Computed values

| compound | space group | method | result | lab value |
|---|---|---|---|---|
| HfSSe | R3m, #160 | a calculation of effective masses (r²SCAN on HSE06+D3's structure, without spin-orbit coupling) | mean hole mass 0.44 mₑ; density-of-states mass of the electrons 1.27 mₑ; electron mass in the lightest direction 0.35 mₑ; electron mass in the heaviest direction 0.63 mₑ; electrons' distance to the next band at their edge 3.22 eV; density-of-states mass of the holes 1.00 mₑ | - |
| GaSe | C2/m, #12 | r²SCAN+rVV10, averaged at 300 K | mean hole mass 0.87 mₑ | GaSe (phase not stated): hole mass = 0.5 m_e (density-of-states, approximate value, p-type, Hall constant) |
| CaTiN2 | P63/mmc | r²SCAN+rVV10, averaged at 300 K | mean hole mass 0.71 mₑ | - |
| demicheleite-(Br) (BiSBr) | Pnma | r²SCAN, averaged at 300 K | mean hole mass 1.53 mₑ | - |
| Ga2O4Zn | I-42d, #122 | r²SCAN, averaged at 300 K | mean hole mass 5.14 mₑ | - |
| F2Ge | P212121, #19 | r²SCAN, averaged at 300 K | mean hole mass 2.16 mₑ | - |
| BiO6SbSr2 | R-3, #148 | r²SCAN, averaged at 300 K | mean hole mass 1.18 mₑ | - |
| BrCrS4Sb2 | C2/m, #12 | r²SCAN+rVV10, averaged at 300 K | mean hole mass 0.85 mₑ | - |
| CaAl2SiO6 | P21/c | r²SCAN, averaged at 300 K | mean hole mass 6.79 mₑ | - |
| BeGeN2 | Pna21, #33 | r²SCAN, averaged at 300 K | mean hole mass 1.29 mₑ | - |
| HfGe2Te5 | Cmcm | r²SCAN+rVV10, averaged at 300 K | mean hole mass 0.24 mₑ | - |
| BeCd2O3 | Cmc21, #36 | a calculation of effective masses (r²SCAN on HSE06's structure, without spin-orbit coupling) | mean hole mass 1.62 mₑ; density-of-states mass of the electrons 0.26 mₑ; electron mass in the lightest direction 0.25 mₑ; electron mass in the heaviest direction 0.31 mₑ; electrons' distance to the next band at their edge 4.01 eV; density-of-states mass of the holes 3.81 mₑ | - |
| HKS | R3m, #160 | r²SCAN+rVV10, averaged at 300 K | mean hole mass 1.83 mₑ | - |
| AsCuIY | P-3m1, #164 | a calculation of effective masses (r²SCAN on HSE06's structure, without spin-orbit coupling) | mean hole mass 1.72 mₑ; density-of-states mass of the electrons 3.39 mₑ; electron mass in the lightest direction 0.62 mₑ; electrons' distance to the next band at their edge 0.63 eV; density-of-states mass of the holes 4.06 mₑ; hole mass in the lightest direction 1.28 mₑ | - |
| Br2CLa2 | R-3m, #166 | a calculation of effective masses (r²SCAN on HSE06+D3's structure, without spin-orbit coupling) | mean hole mass 2.01 mₑ; density-of-states mass of the electrons 3.66 mₑ; electron mass in the lightest direction 0.48 mₑ; electrons' distance to the next band at their edge 2.24 eV; density-of-states mass of the holes 5.47 mₑ; hole mass in the lightest direction 1.39 mₑ | - |
| Br2Ca2P2Th | R-3m, #166 | r²SCAN+rVV10, without spin-orbit coupling, averaged at 300 K | mean hole mass 1.16 mₑ | - |
| AlLiO2 | I-42d, #122 | a calculation of effective masses (r²SCAN on HSE06's structure, without spin-orbit coupling) | mean hole mass 5.79 mₑ; density-of-states mass of the electrons 0.48 mₑ; electron mass in the lightest direction 0.45 mₑ; electron mass in the heaviest direction 0.50 mₑ; electrons' distance to the next band at their edge 1.51 eV; density-of-states mass of the holes 13.61 mₑ | - |
| ClGaSe | Pnnm, #58 | r²SCAN+rVV10, averaged at 300 K | mean hole mass 2.26 mₑ | - |
| ordered Sn0.5Ge0.5I2 | P2/c, #13 | a calculation of effective masses (r²SCAN on HSE06+D3's structure, without spin-orbit coupling) | mean hole mass 0.90 mₑ; density-of-states mass of the electrons 0.41 mₑ; electron mass in the lightest direction 0.25 mₑ; electron mass in the heaviest direction 1.39 mₑ; electrons' distance to the next band at their edge 0.50 eV; density-of-states mass of the holes 2.15 mₑ | - |
| AsCuP2Si2 | Cc, #9 | r²SCAN+rVV10, averaged at 300 K | mean hole mass 0.37 mₑ | - |
| AsCaCu | P63/mmc, #194 | a calculation of effective masses (r²SCAN on HSE06's structure, without spin-orbit coupling) | mean hole mass 0.19 mₑ; density-of-states mass of the electrons 2.80 mₑ; electron mass in the lightest direction 0.61 mₑ; electron mass in the heaviest direction 0.90 mₑ; electrons' distance to the next band at their edge 0.16 eV; density-of-states mass of the holes 0.37 mₑ | - |
| TlSbS2 | R3 | r²SCAN+rVV10, averaged at 300 K | mean hole mass 0.60 mₑ | - |
| GeMgN2 | I-42d, #122 | r²SCAN, averaged at 300 K | mean hole mass 1.16 mₑ | - |
| CuMnNaS2 | P3m1, #156 | r²SCAN+rVV10, averaged at 300 K | mean hole mass 0.84 mₑ | - |